Q: What does TASK give for hexagonal Laves phase ScRu$_{2}$ (remark: not checked against measurements)?
A: The ρλ along the a axis at constant λ is 14.0 ×10⁻¹⁶ Ω m², the ρλ along the c axis at constant λ is 6.62 ×10⁻¹⁶ Ω m² and the (ρ₀λ)_avg, average over transport directions, constant mean free path is 10.2 ×10⁻¹⁶ Ω m².

Q: What does B3LYP-D4/C-PCM with no outer waters give for the aqueous [Sn(C$_{2}$O$_{4}$)(OH)$_{4}$]²⁻ ion (octahedral, singlet, ligand bound by 2 carboxyl O; ligand, in any protonation state: oxalate)?
A: The maximum harmonic vibrational wavenumber is 3796 cm-1.

Q: What does r²SCAN molecular dynamics give for the recoil ejection of SiCl from the surface of Si(100)-(2×1), with one H on each dimer atom, then modified (H replaced by Cl: 0.8 per nm²) (kick along the outward normal to the group SiCl as a whole, which has 3 Si-Si bonds to the surface and whose Si lies 1.94 Å below the highest atom, 1.18 nm² cell at 0 K, one trajectory after a recoil of 9.692 eV)?
A: The m(SiCl) within the atomic spheres at t = 116.77 fs is 0.18 Bohr magnetons and the m(SiCl) within the atomic spheres at t = 149.77 fs is 0.27 Bohr magnetons.

Task: estimate the DD-r²SCAN result for Zn at the Si position in β-trisilicon tetranitride in No. 176 (net spin 1 μB at charge -1 and 0 μB at charge -2) (remark: from an extrapolated curve; such barriers missed their lab check, and real ones can be far lower).
Answer: classical hole capture barrier at charge -2 from the configuration coordinate diagram 0.56 eV

Q: What does ωB97M-V/SMD//B3LYP-D4 give for the third intermediate in the aqueous cleavage of the Si-O bond of SiF2-O in the ring SiF2O(SiH2O)2 (a cluster model of strained SiO2) by HF2⁻ (3 further explicit waters, etchant at 1 mol/L, associative path; at this point: adduct)?
A: The WBI(Si–O_leaving) is 0.33, the intrinsic atomic orbital partial charge on the central silicon atom is 1.94 e and the q$_{IAO}$(leaving O) is -0.85 e.

Task: estimate the r2SCAN meta-GGA result for Ta adatom on fcc Cu(110), one per surface cell (108 Å² surface cell) (remark: not checked against measurements).
Answer: share of surface-reflected electrons that conserve k∥ 0.37 and interband reflection fraction for electrons 0.00

Q: What does r2SCAN meta-GGA give for an O atom (bonded to 1 In and 3 Zn; 3.43 Å from the defect) at interstitial H (charge +1; as a hydroxyl; nearest metals Zn at 2.4 Å, Zn at 2.5 Å, In at 2.5 Å, Zn at 2.5 Å and Ga at 2.6 Å) in amorphous In-Ga-Zn-O (In:Ga:Zn = 5:1:6) (remark: such values missed their lab check; a learned potential made the glass)?
A: The nuclear quadrupole coupling constant C_Q of ¹⁷O is 1.79 MHz and the electric-field-gradient (EFG) asymmetry η is 0.88.

Q: What does r2SCAN meta-GGA give for an interstitial Ta atom in 4H-carborundum (net spin 0 μB at charge +1 and 1 μB at charge 0) (remark: a lower electronic state was found; such barriers missed their lab check, and real ones can be far lower)?
A: The Marcus activation energy for electron capture by the defect in charge state +1 is 0.01 eV and the Marcus barrier height for hole trapping at the defect with charge 0 is 1.08 eV.

Q: What does harmonic transition-state theory on rev-vdW-DF2 give for BF* → B* + F* on Ru(0001) (remark: this method missed its lab check on barriers)?
A: The log10 k$_{f}$(200 °C) in s⁻¹ is -8.3, the log10 k$_{f}$(300 °C) in s⁻¹ is -4.7, the log10 k$_{f}$(400 °C) in s⁻¹ is -2.1 and the common logarithm of the rate constant of the back reaction in s⁻¹ per site, at 300 °C and unit coverages is 7.0.

Task: estimate the DFT-LDA result for polar orthorhombic (Pca21) Hf0.5Zr0.5O2 with Ca on 6.25% of the cation sites and W on 6.25% of the cation sites (stress-free, one quasi-random Hf14Zr14Ca2W2O64 cell) (remark: not checked against measurements).
Answer: cell length a 5.197 angstrom, b 5.003 angstrom and c lattice parameter 5.024 angstrom

Q: What does DD-PBE0 on r²SCAN geometries give for amorphous Al$_{2}$O$_{3}$ with one added In atom (charge +3, Fermi level at mid-gap, mean over cells' lowest sites) (remark: not checked against measurements; a learned potential made the glass)?
A: The solution energy referenced to the isolated In atom is -1.37 eV.

Q: What does r²SCAN on PBEsol geometries give for randomly placed interstitial O atoms in Ti in P63/mmc (3.1 per 100 lattice sites)?
A: The approximate relative contribution of titanium to the PDOS at E$_{F}$ is 100 % and the approximate relative contribution of oxygen to the PDOS at E$_{F}$ is 0.0 %.

Task: estimate the HSE06 + transition-state theory with r²SCAN prefactors result for hydrogen interstitial (H_i) in a-In-Ga-Zn-O with In:Ga:Zn = 2:1:2 (161-atom sample no. 1) (remark: a learned potential made the glass; the activation energy is too high, to judge by measurements).
Answer: activation energy of the defect diffusion coefficient, charge +1, 100–400 °C 1.13 eV and common logarithm of the pre-exponential diffusion constant D₀ in cm² s⁻¹, charge state +1, 100 to 400 °C -0.8

Task: estimate the PBE0-D3(BJ)//ωB97X-D3(BJ) result for the gas-phase dissociative ionization e⁻ + Co(CO)(NO)(NCMe) → Co(NO)(NCMe) + CO⁺ + 2 e⁻ (NCMe: acetonitrile) (remark: not checked against measurements).
Answer: thermodynamic threshold energy at 0 K 15.19 eV

Q: What does r2SCAN meta-GGA give for Ti-doped polar orthorhombic HfO$_{2}$ (Pca2₁) with Ti on 12.5% of cation sites (stress-free, one quasi-random Hf28Ti4O64 cell, single domain, axis 1 the long one and 3 along the polarization as counted from fluorite) (remark: not checked against measurements; functionals disagree widely)?
A: The piezoelectric coefficient d$_{33}$ is -3.1 pm/V and the effective d33,f of a film clamped by its substrate, along c is -5.69 pm/V.

Task: estimate the r²SCAN+rVV10 result for a surface Co atom (bonded to H and 9 Co, and to B of the adsorbate; level with the adsorbate-free surface's top heavy atom; one of 2 alike) beside reacted B2H6 (split into B2H5 (on Co) and H (on Co)) on bare Co(0001) (coverage 1.19 per nm²) (remark: other products may be lower).
Answer: Co–H bond length 1.70 angstrom, smallest bonded Co–Co distance 2.40 angstrom, max. Co-Co bond distance 2.52 angstrom and d(Co–B_ads) 2.10 angstrom